Calculated properties

Ba9Hg2Se9 in I4/mmm, neutral Se monovacancy, Se-rich conditions | r2SCAN+rVV10 | defect formation energy: 3.30 eV
BaRh8Ga6Bi2 in Immm | r²SCAN | shear modulus: 26 GPa | Young modulus: 72 GPa
Ca8Al3 in P1 | r²SCAN | heat of formation: -0.18 eV/atom
Sr4Th3Sn2As8 in R-3m | HSEsol | net magnetization: 0.00 μB per atom
Bi2Sb2F15 in P1 | HSEsol | computed smallest valence-to-conduction band separation at the same k-point: 5.22 eV | computed E_g (with SOC): 4.92 eV | density: 5.01 g cm⁻³ | E_compound − E_competing phases: 5 meV per atom
Sc4Zr7Pb2B20 in P-6m2 | GGA-PBEsol | net magnetization: 0.00 μB per atom
Bi2OF4 in Cmcm | r2SCAN+rVV10 | density: 8.28 g cm⁻³ | E_compound − E_competing phases: 81 meV per atom | cohesive energy per atom: 3.96 eV/atom
Au3VTe4(211) surface in P-43m | r2SCAN+rVV10 (remark: may be polar) | surface energy γ: 0.51 J/m^2
Ni2Ga2Ge in P-3m1 | r²SCAN | density: 7.99 g cm⁻³ | E_compound − E_competing phases: 51 meV per atom | cohesive energy per atom: 4.08 eV/atom | electronic DOS g(E_F): 0.27 per eV per atom
RbHf2TiN4 in R3m | r²SCAN | heat of formation: -1.53 eV/atom
Si35C37 in P-42m | HSE | net magnetization: 0.00 μB per atom
PbB2O4(111) surface in P21/c | r²SCAN | surface energy γ: 0.45 J/m^2
CoGeTe in R3 | r²SCAN | heat of formation: 0.12 eV/atom
Li2FeO4(111) surface in Fd-3m | HSE06, as a correction to r2SCAN+rVV10 (remark: a learned potential puts a cut that couldn't be used 0.43 J/m² lower) | IP (HSE06): 5.82 eV | EA (HSE06, most stable surface): 3.47 eV
RhHfF7(10-1) surface in P21/c | r²SCAN | surface energy γ: 1.03 J/m^2
CsRbPdTeO5 in Pmmn | HSE | computed electronic band gap: 3.28 eV